DFT results

UNiB₄ [I4/mmm], point defect C_{B} (3-fold site), on 1 of 32 sublattice sites | DFT-PBEsol | density of states within about 0.4 eV of the Fermi level: 0.950 states/eV per atom | spin polarisation near the Fermi level: 26.62 % | net spin moment of the cell: 7.775 μB | largest spin moment on one atom: 0.847 μB
CaNiGe [P4/nmm] | DFT-r2SCAN | density of states within about 0.4 eV of the Fermi level: 0.713 states/eV per atom
HfZr₂N [Cmc2₁], (100) surface, thickness t = 4.8 Å | rev-vdW-DF2 | density of states within about 0.2 eV of the Fermi level: 1.006 states/eV per atom
Pt3AuPd2Cu6 [I4mm] | EAM (force field) (remark: doubtful: it relaxed to a cell whose proportions differ from the given one's by over 8%) | shear modulus (Hill average): 47.47 GPa | Young's modulus (Hill average): 129.7 GPa | highest zone-centre vibration of the computed cell: 235.3 cm⁻¹ | energy of mixing from Pt2PdCu3 and Au2PdCu3 in the P4/mmm structure: 28.61 meV/atom | Poisson's ratio (Hill average): 0.366 | longitudinal speed of sound in a polycrystal: 3.947 km/s
CsNaHgTe₂ [I4̄m2] | DFT-r2SCAN | lattice constant a: 4.813 Å | lattice constant c: 15.81 Å
Hf₂NbTe₆, point defect V_{Te}⁰ (next to 1 Hf and 2 Nb) in a sheet, 27-atom host supercell, chemical potentials taken from the elemental phases | optB88-vdW (remark: doubtful: it includes the strain energy of another functional's geometry) | formation energy: 1.96 eV
TiWPt₂Si₄ [P4/mmm] | DFT-r2SCAN | lattice constant a: 4.134 Å | lattice constant c: 6.543 Å
VRh₆Ga [P4/mmm], point defect Ni_{Rh} (next to 8 Rh and 4 V), on 1 of 24 sublattice sites | DFT-r2SCAN | density of states within about 0.4 eV of the Fermi level: 0.820 states/eV per atom
Co7Cu [Fm-3m], neutral Co-on-Cu antisite, 32-atom cell, Cu-rich | mBEEF (remark: doubtful: it includes the strain energy of another functional's geometry) | formation energy: -0.86 eV
CdS [P4₂/mnm], (100) surface, thickness t = 10.6 Å | DFT-HSE06 | surface energy: 0.27 J/m²
ordered Hf₀.₅Zr₀.₅VS₄ [C2/m] | r²SCAN+D3(BJ) | volume: 19.9 Å³ per atom
Ru₃Ir₂NiAl₂, (110) thin film, slab thickness of about 8 Å, indexed in the ordered cell, Al atoms nearest the surface replaced with Ti | HSE03 | density of states within about 0.2 eV of the Fermi level: 0.626 states/eV per atom
Zr2Ti2VN5 [R-3m], neutral V vacancy, 40-atom cell, from the pure elements | DFT-r2SCAN (remark: doubtful) | formation energy: 1.75 eV
TaMn₂B₄ [Immm], point defect Ga_{B} (3-fold site), on 1 of 20 sublattice sites | DFT-PBEsol | lattice constant a: 3.060 Å | lattice constant b: 3.157 Å | lattice constant c: 12.89 Å | mean distance from the doped site to its 3 nearest neighbours: 2.024 Å | change in volume per atom: 3.654 %
Cu2STe [P4mm], sheet, 1 layer | DFT (LDA) (remark: doubtful) | work function: 6.12 eV
PdAuSnSb [P3m1], (112̄0) surface, thickness t = 8.4 Å | DFT-PBEsol | density of states within about 0.2 eV of the Fermi level: 0.452 states/eV per atom
NbMo₃WAl [Cm] | DFT-PBEsol | density of states within about 0.4 eV of the Fermi level: 0.717 states/eV per atom | energy of mixing from Mo4WAl and Nb4WAl in the C2/m structure: -5.045 meV/atom
ScInAl, (11-20) film, about 14 Å thick, with Ga for the outermost Al | optB88-vdW | work function: 4.37 eV
In₄Ga₂P₃Sb₃ [P1], point defect V_{In}⁰ (site 4 of 4), 36-atom host supercell, chemical potentials taken from the elemental phases | DFT-PBEsol | formation energy: 1.15 eV
LaY₂Ga₆ [P3̄1m], point defect La_{Y}⁰, 27-atom host supercell, chemical potentials taken from the elemental phases | DFT (LDA) (remark: doubtful: it includes the strain energy of another functional's geometry) | formation energy: -0.17 eV
BaMgIn₃ [I4̄m2], (100) surface, thickness t = 4.8 Å | DFT-PBEsol | surface energy: 0.72 J/m²
Pb3S2Br2, (001) film, about 8 Å thick (on the ordered crystal's own axes), with Cl for the outermost Br | MS-B86bl | electron affinity: 3.36 eV
LaSnSe [P4/nmm], (100) surface, thickness t = 12.5 Å | DFT-r2SCAN | work function: 3.88 eV
ScAlO₃ perovskite, (100) surface, thickness t = 10.4 Å | DFT-HSE06 | mean distance to the nearest neighbour: 1.889 Å | distance between the film's outermost nuclei: 9.493 Å | shortest distance between two atoms: 1.792 Å